- non-crystalline In-Ga oxide of metal composition In:Ga = 2:1, O atom (bonded to 4 In; 3.78 Å from the defect) at interstitial H (charge -1; as a hydroxyl; nearest metals In at 2.4 Å, Ga at 2.4 Å, In at 2.6 Å, In at 2.6 Å and In at 3.1 Å): DFT (r2SCAN) (remark: not checked against measurements; a learned potential made the glass; metals trap two of the electrons, and in HSE06 such forms are almost never as stable as charge +1; includes a lasting rearrangement of the glass; without the cell's charged background, about 0.2 eV higher per unit of positive charge; with the core hole its sign may differ) initial-state O 1s core-level shift (CLS) from the mean O binding energy in the defect-free film 0.02 eV, O 1s binding energy shift in the initial-state approximation, relative to the same atom without the defect -0.03 eV
- amorphous InGaZnO_x (In/Ga/Zn molar ratio 1/4/1), O atom (bonded to 1 In and 2 Ga; 2.49 Å from the defect) at interstitial H (charge +1; as a hydroxyl; nearest metals Ga at 2.3 Å, Zn at 2.3 Å, Ga at 2.4 Å, Ga at 2.5 Å and In at 2.8 Å): DFT (r2SCAN) (remark: not checked against measurements; a learned potential made the glass; without the cell's charged background, about 0.2 eV higher per unit of positive charge; with the core hole its sign may differ) initial-state O 1s core-level shift (CLS) from the mean O binding energy in the defect-free film -0.07 eV, O 1s binding energy shift in the initial-state approximation, relative to the same atom without the defect 0.24 eV
- amorphous form of Ga<sub>2</sub>O<sub>3</sub>, O atom (bonded to 3 Ga; 3.71 Å from the defect) at an O vacancy (charge 0; the missing O was bonded to 3 Ga; nearest metals Ga at 1.4 Å, Ga at 1.7 Å, Ga at 2.5 Å, Ga at 3.3 Å and Ga at 3.4 Å): DFT (r2SCAN) (remark: not checked against measurements; a learned potential made the glass; with the core hole its sign may differ) initial-state O 1s core-level shift (CLS) from the mean O binding energy in the defect-free film 0.32 eV, O 1s binding energy shift in the initial-state approximation, relative to the same atom without the defect 0.06 eV
- amorphous InGaZnO_x (In/Ga/Zn molar ratio 1/2/1), O atom (bonded to 1 In, 1 Ga and 1 Zn; 3.29 Å from the defect) at an O vacancy holding one H (charge -1; as H on metal; the missing O was bonded to 1 In, 1 Ga and 1 Zn; nearest metals Ga at 1.6 Å, Zn at 1.7 Å, In at 2.5 Å, Zn at 3.2 Å and Ga at 3.2 Å): DFT (r2SCAN) (remark: not checked against measurements; a learned potential made the glass; metals trap two of the electrons, and in HSE06 such forms are almost never as stable as charge +1; without the cell's charged background, about 0.2 eV higher per unit of positive charge; with the core hole its sign may differ) initial-state O 1s core-level shift (CLS) from the mean O binding energy in the defect-free film -0.23 eV, O 1s binding energy shift in the initial-state approximation, relative to the same atom without the defect -0.20 eV
- amorphous InGaZnO_x (In/Ga/Zn molar ratio 3/2/1), O atom (bonded to 2 In and 1 Ga; to 2 In and 2 Ga without the defect; 3.78 Å from the defect) at an O vacancy holding one H (charge -1; as H on metal; the missing O was bonded to 1 In, 2 Ga and 1 Zn; nearest metals Ga at 1.8 Å, Ga at 2.2 Å, In at 2.5 Å, Ga at 3.0 Å and Zn at 3.2 Å): DFT (r2SCAN) (remark: not checked against measurements; a learned potential made the glass; it may ionize in a larger cell; metals trap two of the electrons, and in HSE06 such forms are almost never as stable as charge +1; includes a lasting rearrangement of the glass; without the cell's charged background, about 0.2 eV higher per unit of positive charge; with the core hole its sign may differ) initial-state O 1s core-level shift (CLS) from the mean O binding energy in the defect-free film 0.01 eV, O 1s binding energy shift in the initial-state approximation, relative to the same atom without the defect -0.11 eV
- amorphous InGaZnO_x (In/Ga/Zn molar ratio 3/1/1), O atom (bonded to 1 In and 2 Ga; 2.94 Å from the defect) at an O vacancy holding one H (charge +1; as H on metal; the missing O was bonded to 2 In, 1 Ga and 1 Zn; nearest metals Ga at 1.8 Å, Zn at 2.3 Å, In at 2.6 Å, In at 2.9 Å and In at 3.1 Å): DFT (r2SCAN) (remark: not checked against measurements; a learned potential made the glass; without the cell's charged background, about 0.2 eV higher per unit of positive charge; with the core hole its sign may differ) initial-state O 1s core-level shift (CLS) from the mean O binding energy in the defect-free film 0.19 eV, O 1s binding energy shift in the initial-state approximation, relative to the same atom without the defect 0.16 eV
- non-crystalline In-Ga oxide of metal composition In:Ga = 3:1, O atom (bonded to 2 In and 1 Ga; 3.68 Å from the defect) at interstitial H (charge +1; as a hydroxyl; nearest metals In at 2.4 Å, In at 2.4 Å, In at 2.8 Å, In at 2.9 Å and In at 2.9 Å): DFT (r2SCAN) (remark: not checked against measurements; a learned potential made the glass; without the cell's charged background, about 0.2 eV higher per unit of positive charge; with the core hole its sign may differ) initial-state O 1s core-level shift (CLS) from the mean O binding energy in the defect-free film 0.24 eV, O 1s binding energy shift in the initial-state approximation, relative to the same atom without the defect 0.24 eV
- amorphous form of In<sub>2</sub>O<sub>3</sub>, O atom (bonded to 4 In; 3.29 Å from the defect) at an O vacancy holding one H (charge +1; as H on metal; the missing O was bonded to 4 In; nearest metals In at 2.2 Å, In at 2.3 Å, In at 2.3 Å, In at 2.6 Å and In at 3.9 Å): DFT (r2SCAN) (remark: not checked against measurements; a learned potential made the glass; without the cell's charged background, about 0.2 eV higher per unit of positive charge; with the core hole its sign may differ) initial-state O 1s core-level shift (CLS) from the mean O binding energy in the defect-free film 0.09 eV, O 1s binding energy shift in the initial-state approximation, relative to the same atom without the defect 0.02 eV
- non-crystalline In-Ga oxide of metal composition In:Ga = 1:5, O atom (bonded to 2 Ga; to 1 In and 2 Ga without the defect; 2.51 Å from the defect) at interstitial H (charge -1; as H on metal; nearest metals In at 1.7 Å, Ga at 2.3 Å, Ga at 2.7 Å, Ga at 2.9 Å and Ga at 3.0 Å): DFT (r2SCAN) (remark: not checked against measurements; a learned potential made the glass; usually not the lowest form at this charge; includes a lasting rearrangement of the glass; without the cell's charged background, about 0.2 eV higher per unit of positive charge; with the core hole its sign may differ) initial-state O 1s core-level shift (CLS) from the mean O binding energy in the defect-free film -0.94 eV, O 1s binding energy shift in the initial-state approximation, relative to the same atom without the defect -0.66 eV
- amorphous In-Ga oxide (In:Ga = 1:1), O atom (bonded to 1 In and 2 Ga; 3.12 Å from the defect) at an O vacancy (charge 0; the missing O was bonded to 2 In and 2 Ga; nearest metals In at 2.0 Å, Ga at 2.0 Å, Ga at 2.4 Å, In at 2.9 Å and In at 3.4 Å): DFT (r2SCAN) (remark: not checked against measurements; a learned potential made the glass; with the core hole its sign may differ) initial-state O 1s core-level shift (CLS) from the mean O binding energy in the defect-free film 0.32 eV, O 1s binding energy shift in the initial-state approximation, relative to the same atom without the defect 0.24 eV
- non-crystalline In-Zn oxide of metal composition In:Zn = 5:1, O atom (bonded to 3 In; to 4 In without the defect; 2.84 Å from the defect) at an O vacancy holding one H (charge +1; as H on metal; the missing O was bonded to 2 In and 1 Zn; nearest metals Zn at 1.9 Å, In at 2.2 Å, In at 2.6 Å, Zn at 2.7 Å and In at 3.3 Å): DFT (r2SCAN) (remark: not checked against measurements; a learned potential made the glass; includes a lasting rearrangement of the glass; without the cell's charged background, about 0.2 eV higher per unit of positive charge; with the core hole its sign may differ) initial-state O 1s core-level shift (CLS) from the mean O binding energy in the defect-free film -0.47 eV, O 1s binding energy shift in the initial-state approximation, relative to the same atom without the defect -0.21 eV
- amorphous In-Ga oxide (In:Ga = 1:2), O atom (bonded to 3 In and 1 Ga; 3.98 Å from the defect) at interstitial H (charge -1; as H on metal; nearest metals Ga at 1.8 Å, In at 2.0 Å, In at 2.7 Å, Ga at 3.2 Å and In at 3.4 Å): DFT (r2SCAN) (remark: not checked against measurements; a learned potential made the glass; usually not the lowest form at this charge; without the cell's charged background, about 0.2 eV higher per unit of positive charge; with the core hole its sign may differ) initial-state O 1s core-level shift (CLS) from the mean O binding energy in the defect-free film -0.30 eV, O 1s binding energy shift in the initial-state approximation, relative to the same atom without the defect -0.12 eV
- non-crystalline Ga-Zn oxide of metal composition Ga:Zn = 2:1, O atom (bonded to 1 Ga and 3 Zn; 3.51 Å from the defect) at interstitial H (charge +1; as a hydroxyl; nearest metals Ga at 2.4 Å, Zn at 2.5 Å, Ga at 2.6 Å, Ga at 3.0 Å and Ga at 3.1 Å): DFT (r2SCAN) (remark: not checked against measurements; a learned potential made the glass; without the cell's charged background, about 0.2 eV higher per unit of positive charge; with the core hole its sign may differ) initial-state O 1s core-level shift (CLS) from the mean O binding energy in the defect-free film 0.56 eV, O 1s binding energy shift in the initial-state approximation, relative to the same atom without the defect 0.15 eV
- non-crystalline In-Zn oxide of metal composition In:Zn = 1:2, O atom (bonded to 2 In and 2 Zn; 3.49 Å from the defect) at interstitial H (charge -1; as H on metal; nearest metals Zn at 1.7 Å, Zn at 1.8 Å, In at 2.9 Å, Zn at 3.0 Å and Zn at 3.2 Å): DFT (r2SCAN) (remark: not checked against measurements; a learned potential made the glass; usually not the lowest form at this charge; without the cell's charged background, about 0.2 eV higher per unit of positive charge; with the core hole its sign may differ) initial-state O 1s core-level shift (CLS) from the mean O binding energy in the defect-free film 0.08 eV, O 1s binding energy shift in the initial-state approximation, relative to the same atom without the defect -0.15 eV
- non-crystalline In-Zn oxide of metal composition In:Zn = 1:1, O atom (bonded to 4 In; 3.37 Å from the defect) at an O vacancy holding one H (charge +1; as H on metal; the missing O was bonded to 2 In and 2 Zn; nearest metals Zn at 1.9 Å, In at 2.1 Å, Zn at 2.6 Å, In at 3.0 Å and In at 3.6 Å): DFT (r2SCAN) (remark: not checked against measurements; a learned potential made the glass; without the cell's charged background, about 0.2 eV higher per unit of positive charge; with the core hole its sign may differ) initial-state O 1s core-level shift (CLS) from the mean O binding energy in the defect-free film 0.02 eV, O 1s binding energy shift in the initial-state approximation, relative to the same atom without the defect -0.07 eV